Computed values

PtTe₂, atomically thin sheet; HSE06@PBE; calculated band gap: 1.05 eV
K2NaGaP2 in Ibam; PBE+D4; calculated direct band gap: 1.391 eV
SnC in P63mc, started as P63mc (form 1); GGA-PBE; formation energy from the elements: 0.75 eV atom⁻¹
V₂WMoS₈ in No. 25, biaxially strained by +3% in the (010) plane; PBE+D3(BJ); volume: 17.6 Å^3/atom
PbGa₄Te₇ in No. 164; PBE+D3(BJ); volume: 26.9 Å^3/atom
TiIrCo₂ in No. 123; DFT-LDA (remark: without LO-TO splitting); maximum zone-center phonon frequency (no LO-TO splitting): 275 cm-1
Hf2CN in C2/m, -1% uniaxial strain along [100]; PET-OMat-S (machine-learned potential); volume: 12.1 Å^3/atom
GeSi3 in Cm, -1.5% uniaxial strain along [100]; GFN1-xTB (tight binding); harmonic average of the effective mass of holes over crystal directions: 0.346 m₀; E(ε) − E(0): 1.813 meV per atom; uniaxial stress σ (positive in tension): -1.720 GPa